Crystal; Symmetry; Case; Theory; Remark; Result
TiB; Pnma; -; PET-OMAD-S (machine-learned potential); without LO-TO splitting; highest-frequency Γ mode without LO–TO splitting 756 cm⁻¹
GaB4P4Sb; I-4; -; PBEsol; -; "m_h* (harmonic average over directions) 0.358 mₑ; polycrystalline shear modulus in the Voigt-Reuss-Hill approximation 111.5 GPa; Young's modulus (Voigt–Reuss–Hill average) 262.1 GPa; C11 264.0 GPa; C12 58.29 GPa"
Ag4SrSb2; R-3m; on the lattice of Ag4SrAs2; MS-B86bl; -; electronic DOS in a window of about ±0.2 eV centered on the Fermi energy 0.172 states/eV per atom
MgCdGe2As4; I-4; +1% uniaxial strain along [100]; HSE06; -; min. optical phonon freq. at Γ (imag. as negative) 60.32 cm⁻¹
Ba2Zn4AlGaPb2; Amm2; -; r2SCAN; doubtful; electronic DOS in a window of about ±0.2 eV centered on the Fermi energy 0.367 states/eV per atom
RbCs2TeF; P4/mmm; -; r2SCAN; -; m_h* (harmonic average over directions) 0.649 mₑ
TaVWRu intermetallic; P4mm; -; r2SCAN; -; "ρ_calc 14.18 g/cm^3; average distance from each atom to its closest neighbor 2.667 Å; cell length a 3.112 Å; c-axis length 6.251 Å; average W-site bond length (14 nearest neighbors) 2.879 Å"
sodium selenide NaSe; P6_3/mmc; on the lattice of NaS; LDA; -; electronic DOS in a window of about ±0.4 eV centered on the Fermi energy 0.330 states/eV per atom
Sc2AsSe; R-3m; -; HSE06; doubtful: it includes the strain energy of another functional's geometry; formation enthalpy -1.74 eV per atom
Be2Zn2STe3; Pmm2; -; PBEsol; -; mean atomic volume 22.7 Å3/atom
zirconium tungsten aluminum carbide ZrWAlC; P-3m1; -; HSE06; -; mean atomic volume 15.0 Å3/atom
AlAsO4; I-4; +1% biaxial strain in the (001) plane; HSE06; -; theoretical energy band gap 6.48 eV
SiSeS; P2/m; -; r2SCAN+SOC; doubtful: it includes the strain energy of another functional's geometry; formation enthalpy -0.50 eV per atom
MoRu intermetallic; P4/nmm; -; HSE06; -; mean atomic volume 14.7 Å3/atom
Cu3In; Pm-3m; on the lattice of Ag3In; r2SCAN; without LO-TO splitting; highest-frequency Γ mode without LO–TO splitting 89 cm⁻¹
lanthanum palladium phosphide LaPdP; F-43m; -; PBEsol; without LO-TO splitting; highest-frequency Γ mode without LO–TO splitting 197 cm⁻¹